First-principles data

HSE06 predicts that the (110) facet of MgY2F8 (magnesium yttrium fluoride) (space group C2/m) (11.0 Å film) has a calculated bandgap of 8.2 eV.